| Crystal | Functional | Remark | Result |
|---|---|---|---|
| a-ZnO–SnO$_{2}$ (74 mol% ZnO, 26 mol% SnO$_{2}$) | r²SCAN+rVV10 | a learned potential made the glass | harmonic heat capacity at 100 K 0.207 kJ/(kg K); harmonic heat capacity at 150 K 0.297 kJ/(kg K); harmonic heat capacity at 200 K 0.365 kJ/(kg K); harmonic heat capacity at 250 K 0.414 kJ/(kg K); harmonic heat capacity at 300 K 0.449 kJ/(kg K); harmonic heat capacity at 400 K 0.493 kJ/(kg K) |
| a-(SiO$_{2}$)$_{0.895}$(P$_{2}$O$_{5}$)$_{0.105}$ | r²SCAN+rVV10 | a learned potential made the glass | harmonic heat capacity at 500 K 0.964 kJ/(kg K); harmonic heat capacity at 600 K 1.03 kJ/(kg K) |
| Mo$_{58}$Ti$_{16}$Nb$_{12}$P$_{14}$ amorphous alloy (at.%) | r²SCAN | a learned potential made the glass | harmonic heat capacity at 100 K 0.180 kJ/(kg K); harmonic heat capacity at 150 K 0.237 kJ/(kg K); harmonic heat capacity at 200 K 0.266 kJ/(kg K); harmonic heat capacity at 250 K 0.282 kJ/(kg K); harmonic heat capacity at 300 K 0.291 kJ/(kg K); harmonic heat capacity at 400 K 0.302 kJ/(kg K) |
| Co$_{68}$Nb$_{18}$Sc$_{14}$ amorphous alloy (at.%) | r²SCAN | a learned potential made the glass | harmonic heat capacity at 500 K 0.386 kJ/(kg K); harmonic heat capacity at 600 K 0.389 kJ/(kg K) |
| a-Si$_{65}$N$_{25}$H$_{10}$ (2.243 g/cm3) | r²SCAN+rVV10 | a learned potential made the glass | harmonic heat capacity at 500 K 0.940 kJ/(kg K); harmonic heat capacity at 600 K 0.987 kJ/(kg K) |
| a-Ge$_{20}$Se$_{71}$S$_{9}$ (at.%) | r²SCAN+rVV10 | a learned potential made the glass | harmonic heat capacity at 500 K 0.331 kJ/(kg K); harmonic heat capacity at 600 K 0.334 kJ/(kg K) |
| a-(HfO$_{2}$)$_{0.883}$(Al$_{2}$O$_{3}$)$_{0.084}$(La$_{2}$O$_{3}$)$_{0.034}$ | r²SCAN+rVV10 | a learned potential made the glass | harmonic heat capacity at 100 K 0.123 kJ/(kg K); harmonic heat capacity at 150 K 0.183 kJ/(kg K); harmonic heat capacity at 200 K 0.230 kJ/(kg K); harmonic heat capacity at 250 K 0.267 kJ/(kg K); harmonic heat capacity at 300 K 0.294 kJ/(kg K); harmonic heat capacity at 400 K 0.329 kJ/(kg K) |
| amorphous Al32B31Si25Zr12 oxide | r²SCAN+rVV10 | a learned potential made the glass | harmonic heat capacity at 100 K 0.259 kJ/(kg K); harmonic heat capacity at 150 K 0.403 kJ/(kg K); harmonic heat capacity at 200 K 0.525 kJ/(kg K); harmonic heat capacity at 250 K 0.628 kJ/(kg K); harmonic heat capacity at 300 K 0.713 kJ/(kg K); harmonic heat capacity at 400 K 0.840 kJ/(kg K) |
| Fe$_{76}$Hf$_{16}$Cr$_{8}$ amorphous alloy (at.%) | r²SCAN | a learned potential made the glass | harmonic heat capacity at 100 K 0.198 kJ/(kg K); harmonic heat capacity at 150 K 0.257 kJ/(kg K); harmonic heat capacity at 200 K 0.286 kJ/(kg K); harmonic heat capacity at 250 K 0.301 kJ/(kg K); harmonic heat capacity at 300 K 0.310 kJ/(kg K); harmonic heat capacity at 400 K 0.319 kJ/(kg K) |
| a-Ge$_{6}$As$_{10}$Te$_{76}$Se$_{8}$ (at.%) | r²SCAN+rVV10 | a learned potential made the glass | harmonic heat capacity at 100 K 0.177 kJ/(kg K); harmonic heat capacity at 150 K 0.196 kJ/(kg K); harmonic heat capacity at 200 K 0.204 kJ/(kg K); harmonic heat capacity at 250 K 0.208 kJ/(kg K); harmonic heat capacity at 300 K 0.211 kJ/(kg K); harmonic heat capacity at 400 K 0.213 kJ/(kg K) |
| amorphous Fe71B23C6 | r²SCAN | a learned potential made the glass | harmonic heat capacity at 100 K 0.225 kJ/(kg K); harmonic heat capacity at 150 K 0.334 kJ/(kg K); harmonic heat capacity at 200 K 0.405 kJ/(kg K); harmonic heat capacity at 250 K 0.452 kJ/(kg K); harmonic heat capacity at 300 K 0.483 kJ/(kg K); harmonic heat capacity at 400 K 0.520 kJ/(kg K) |
| a-Ge$_{5}$Te$_{80}$Se$_{15}$ (at.%) | r²SCAN+rVV10 | a learned potential made the glass | harmonic heat capacity at 500 K 0.210 kJ/(kg K); harmonic heat capacity at 600 K 0.211 kJ/(kg K) |
| a-(La$_{2}$O$_{3}$)$_{0.536}$(HfO$_{2}$)$_{0.4}$(Ta$_{2}$O$_{5}$)$_{0.064}$ | r²SCAN+rVV10 | a learned potential made the glass | harmonic heat capacity at 500 K 0.347 kJ/(kg K); harmonic heat capacity at 600 K 0.356 kJ/(kg K) |
| a-(Ta$_{2}$O$_{5}$)$_{0.514}$(Al$_{2}$O$_{3}$)$_{0.234}$(La$_{2}$O$_{3}$)$_{0.121}$(SiO$_{2}$)$_{0.131}$ | r²SCAN+rVV10 | a learned potential made the glass | harmonic heat capacity at 100 K 0.144 kJ/(kg K); harmonic heat capacity at 150 K 0.214 kJ/(kg K); harmonic heat capacity at 200 K 0.269 kJ/(kg K); harmonic heat capacity at 250 K 0.312 kJ/(kg K); harmonic heat capacity at 300 K 0.345 kJ/(kg K); harmonic heat capacity at 400 K 0.390 kJ/(kg K) |
| a-Ge$_{14}$Sb$_{33}$Se$_{53}$ (at.%) | r²SCAN+rVV10 | a learned potential made the glass | harmonic heat capacity at 500 K 0.266 kJ/(kg K); harmonic heat capacity at 600 K 0.268 kJ/(kg K) |
| a-Si$_{0.59}$Al$_{0.41}$O$_{0.57}$N$_{0.82}$ | r²SCAN+rVV10 | a learned potential made the glass | harmonic heat capacity at 500 K 0.979 kJ/(kg K); harmonic heat capacity at 600 K 1.04 kJ/(kg K) |
| a-Ta$_{62}$Nb$_{6}$B$_{26}$N$_{6}$ (at.%) | r²SCAN | a learned potential made the glass | harmonic heat capacity at 100 K 0.105 kJ/(kg K); harmonic heat capacity at 150 K 0.133 kJ/(kg K); harmonic heat capacity at 200 K 0.152 kJ/(kg K); harmonic heat capacity at 250 K 0.165 kJ/(kg K); harmonic heat capacity at 300 K 0.174 kJ/(kg K); harmonic heat capacity at 400 K 0.185 kJ/(kg K) |
| a-Si$_{74}$H$_{26}$ (2.272 g/cm3) | r²SCAN+rVV10 | a learned potential made the glass | harmonic heat capacity at 500 K 0.969 kJ/(kg K); harmonic heat capacity at 600 K 1.01 kJ/(kg K) |
| amorphous Si56B38Ca6 oxide | r²SCAN+rVV10 | a learned potential made the glass; the cells have voids | harmonic heat capacity at 100 K 0.291 kJ/(kg K); harmonic heat capacity at 150 K 0.440 kJ/(kg K); harmonic heat capacity at 200 K 0.569 kJ/(kg K); harmonic heat capacity at 250 K 0.680 kJ/(kg K); harmonic heat capacity at 300 K 0.775 kJ/(kg K); harmonic heat capacity at 400 K 0.926 kJ/(kg K) |
| a-(Ta$_{2}$O$_{5}$)$_{0.64}$(Al$_{2}$O$_{3}$)$_{0.162}$(BaO)$_{0.198}$ | r²SCAN+rVV10 | a learned potential made the glass | harmonic heat capacity at 100 K 0.136 kJ/(kg K); harmonic heat capacity at 150 K 0.198 kJ/(kg K); harmonic heat capacity at 200 K 0.247 kJ/(kg K); harmonic heat capacity at 250 K 0.285 kJ/(kg K); harmonic heat capacity at 300 K 0.314 kJ/(kg K); harmonic heat capacity at 400 K 0.353 kJ/(kg K) |
| a-N$_{49.5}$Si$_{44.3}$H$_{6.2}$ (2.8 g/cm3) | r²SCAN+rVV10 | a learned potential made the glass | harmonic heat capacity at 500 K 0.987 kJ/(kg K); harmonic heat capacity at 600 K 1.06 kJ/(kg K) |
| a-Al$_{0.75}$Si$_{0.25}$O$_{0.65}$N$_{0.65}$ | r²SCAN+rVV10 | a learned potential made the glass | harmonic heat capacity at 500 K 0.996 kJ/(kg K); harmonic heat capacity at 600 K 1.06 kJ/(kg K) |
| a-(TiO$_{2}$)$_{0.675}$(Nb$_{2}$O$_{5}$)$_{0.212}$(Ta$_{2}$O$_{5}$)$_{0.113}$ | r²SCAN+rVV10 | a learned potential made the glass | harmonic heat capacity at 100 K 0.191 kJ/(kg K); harmonic heat capacity at 150 K 0.297 kJ/(kg K); harmonic heat capacity at 200 K 0.381 kJ/(kg K); harmonic heat capacity at 250 K 0.444 kJ/(kg K); harmonic heat capacity at 300 K 0.491 kJ/(kg K); harmonic heat capacity at 400 K 0.552 kJ/(kg K) |
| W$_{70}$Nb$_{12}$B$_{18}$ amorphous alloy (at.%) | r²SCAN | a learned potential made the glass | harmonic heat capacity at 500 K 0.168 kJ/(kg K); harmonic heat capacity at 600 K 0.170 kJ/(kg K) |
| a-HfO$_{1.19}$N$_{0.54}$ | r²SCAN+rVV10 | a learned potential made the glass | harmonic heat capacity at 100 K 0.110 kJ/(kg K); harmonic heat capacity at 150 K 0.160 kJ/(kg K); harmonic heat capacity at 200 K 0.199 kJ/(kg K); harmonic heat capacity at 250 K 0.229 kJ/(kg K); harmonic heat capacity at 300 K 0.251 kJ/(kg K); harmonic heat capacity at 400 K 0.280 kJ/(kg K) |
| a-(ZrO$_{2}$)$_{0.642}$(SiO$_{2}$)$_{0.305}$(Y$_{2}$O$_{3}$)$_{0.053}$ | r²SCAN+rVV10 | a learned potential made the glass | harmonic heat capacity at 500 K 0.612 kJ/(kg K); harmonic heat capacity at 600 K 0.637 kJ/(kg K) |
| a-(Ta$_{2}$O$_{5}$)$_{0.418}$(HfO$_{2}$)$_{0.582}$ | r²SCAN+rVV10 | a learned potential made the glass | harmonic heat capacity at 500 K 0.335 kJ/(kg K); harmonic heat capacity at 600 K 0.347 kJ/(kg K) |
| a-O$_{66.67}$Te$_{33.33}$ | r²SCAN+rVV10 | a learned potential made the glass | harmonic heat capacity at 100 K 0.186 kJ/(kg K); harmonic heat capacity at 150 K 0.255 kJ/(kg K); harmonic heat capacity at 200 K 0.306 kJ/(kg K); harmonic heat capacity at 250 K 0.343 kJ/(kg K); harmonic heat capacity at 300 K 0.370 kJ/(kg K); harmonic heat capacity at 400 K 0.405 kJ/(kg K) |
| amorphous As39S61 | r²SCAN+rVV10 | a learned potential made the glass | harmonic heat capacity at 500 K 0.492 kJ/(kg K); harmonic heat capacity at 600 K 0.498 kJ/(kg K) |
| amorphous Ti48La32Nb20 oxide | r²SCAN+rVV10 | a learned potential made the glass | harmonic heat capacity at 100 K 0.199 kJ/(kg K); harmonic heat capacity at 150 K 0.300 kJ/(kg K); harmonic heat capacity at 200 K 0.376 kJ/(kg K); harmonic heat capacity at 250 K 0.433 kJ/(kg K); harmonic heat capacity at 300 K 0.475 kJ/(kg K); harmonic heat capacity at 400 K 0.528 kJ/(kg K) |
| a-Ge$_{18}$Te$_{44}$Se$_{38}$ (at.%) | r²SCAN+rVV10 | a learned potential made the glass | harmonic heat capacity at 100 K 0.189 kJ/(kg K); harmonic heat capacity at 150 K 0.217 kJ/(kg K); harmonic heat capacity at 200 K 0.230 kJ/(kg K); harmonic heat capacity at 250 K 0.237 kJ/(kg K); harmonic heat capacity at 300 K 0.241 kJ/(kg K); harmonic heat capacity at 400 K 0.245 kJ/(kg K) |
| a-Ge$_{33}$Te$_{61}$Se$_{6}$ (at.%) | r²SCAN+rVV10 | a learned potential made the glass | harmonic heat capacity at 500 K 0.231 kJ/(kg K); harmonic heat capacity at 600 K 0.232 kJ/(kg K) |